trigonal ordered Ge₀.₁₂₅Si₀.₈₇₅C (P3m1, trigonal) | GGA-PBEsol | density 3.598 g/cm³ | mean distance to the nearest neighbour 1.892 Å | lattice constant a 3.098 Å | lattice constant c 20.29 Å | mean distance from the Ge site to its 4 nearest neighbours 1.940 Å
tetragonal As1 B2 N1 (P4̄m2, tetragonal) | PW91 | volume 10 Å³ per atom
GeV2Te4 (I-4m2) | GGA-PBE | net moment 0.6 μB per atom
NiAs-type molybdenum mononitride (P6₃/mmc, hexagonal), -3% uniaxial deformation along [11̄00] | GGA-PBE | mean transverse strain 0.744 %
orthorhombic germanium difluoride (GeF₂) (P2₁2₁2₁, orthorhombic), -3% isotropic strain within the (100) plane | HSE06@PBE | calculated band gap 5.1 eV
orthorhombic Pb1 Se1 Te2 Zn2 (Imm2, orthorhombic) | r²SCAN | energy of formation -0.5 eV per atom
Pb4S3Se (R-3m), -3% biaxial strain in the (0001) plane | GGA-PBEsol | strain normal to the (0001) plane 3.237 %
tetragonal Al6 Ga1 P7 (I4̄m2, tetragonal) | PET-OMat-S+D3(BJ) (machine-learned potential) | bulk modulus 87 GPa